| Crystal | Case | Theory | Remark | Quadrupole coupling C_Q of ¹⁷O [MHz] |
|---|---|---|---|---|
| amorphous InGaZnO₄ quenched at 270 K/ps | O atom (bonded to 2 In and 2 Zn at 1.97 to 2.35 Å), defect-free, quenched sample 4 | LAK on r²SCAN geometries | such values missed their lab check; a learned potential made the glass | 2.66 |